First-principles data

Calculations on InGa2AlO6 in R3 (uniaxial strain ε = -3% along [11-20]) with PBE (remark: doubtful) yield a hole mass (harmonic mean over directions) of 1.473 m_e. With LDA, we obtain for ordered Mg0.75Cd0.25S in P-43m (biaxially strained by -1.5% in the (111) plane) a hole mass (harmonic mean over directions) of 0.572 m_e. With PBEsol, we obtain for Ruddlesden-Popper Sr2ZrO4 in I4/mmm a hole mass (harmonic mean over directions) of 1.482 m_e. With PBE+D3, we obtain for BiI3 in P-31m a hole mass (harmonic mean over directions) of 1.398 m_e. Calculations on PbSi4C5 in R3m with GFN1-xTB (tight binding) yield a hole mass (harmonic mean over directions) of 1.493 m_e, a shear modulus (Hill average) of 113.6 GPa, a Young's modulus (Hill average) of 281.5 GPa, an elastic constant C11 of 350.0 GPa and an elastic constant C12 of 112.0 GPa. With vdW-DF, we obtain for MgZn2O3 in Imm2 ([010] axis strained by +2%, remaining dimensions unchanged) a hole mass (harmonic mean over directions) of 0.746 m_e. With PBE, we obtain for double perovskite Ba2CaTeO6 (remark: doubtful) a hole mass (harmonic mean over directions) of 1.594 m_e. Calculations on high quartz (SiO2) (biaxially strained by +1.2% in the (0001) plane) with r2SCAN (remark: doubtful) yield a hole mass (harmonic mean over directions) of 2.452 m_e. Calculations on Sr2HfTiO6 in Fm-3m (biaxially strained by +1.6% in the (001) plane) with PBEsol yield a hole mass (harmonic mean over directions) of 1.201 m_e, an energy relative to the unstrained cell of 7.358 meV/atom and a mean in-plane stress, positive in tension of 5.850 GPa. Calculations on ordered AlP0.5As0.5 in Cm (biaxially strained by +1.6% in the (001) plane) with PBE yield a hole mass (harmonic mean over directions) of 0.288 m_e, an energy relative to the unstrained cell of 5.689 meV/atom and a mean in-plane stress, positive in tension of 2.540 GPa. With optB88-vdW, we obtain for hexagonal Ge2Sb2Te5 in P-3m1 (uniaxial strain ε = +2% along [11-20]) a hole mass (harmonic mean over directions) of 0.084 m_e, an energy relative to the unstrained cell of 2.106 meV/atom and a uniaxial stress, positive in tension of 1.072 GPa. With PBEsol, we obtain for LaLuO3 in Pnma a hole mass (harmonic mean over directions) of 1.099 m_e. With r2SCAN, we obtain for SnSO5 in Pnma (cell parameters taken from TiSO5) (remark: doubtful) a hole mass (harmonic mean over directions) of 1.527 m_e. Calculations on B2Al2P3As in Amm2 with PBE yield a hole mass (harmonic mean over directions) of 0.300 m_e. Calculations on CsRbTiBr3I3 in C2 with PBEsol yield a hole mass (harmonic mean over directions) of 0.648 m_e. With r2SCAN, we obtain for ZnPtO3 in Cmcm (P = 2 GPa) (remark: doubtful) a hole mass (harmonic mean over directions) of 1.430 m_e. With LDA, we obtain for ordered SnS1.75Se0.25 in Cm (uniaxial strain ε = +1% along [001]) a hole mass (harmonic mean over directions) of 0.518 m_e, an energy relative to the unstrained cell of 0.808 meV/atom and a uniaxial stress, positive in tension of 1.170 GPa. Calculations on ordered MgS0.6Se0.4 in R3m with optB88-vdW yield a hole mass (harmonic mean over directions) of 0.784 m_e. Calculations on ordered WS0.5Se1.5 in P3m1 with LDA yield a hole mass (harmonic mean over directions) of 0.799 m_e. With PBEsol, we obtain for MoSeTe in P-6m2 (remark: doubtful) a hole mass (harmonic mean over directions) of 0.990 m_e. With PBE, we obtain for Zn6CN2Te in Pmn21 a hole mass (harmonic mean over directions) of 0.348 m_e. Calculations on Al6Sb5As in Pm (uniaxial strain ε = +1.5% along [100]) with LDA yield a hole mass (harmonic mean over directions) of 0.171 m_e. Calculations on Sn3GeSi2N8 in Pm (+1% biaxial strain in the (100) plane) with PBE (remark: doubtful) yield a hole mass (harmonic mean over directions) of 1.659 m_e. Calculations on SnSrHf2O6 in P4/mmm with r2SCAN (remark: doubtful) yield a hole mass (harmonic mean over directions) of 1.655 m_e.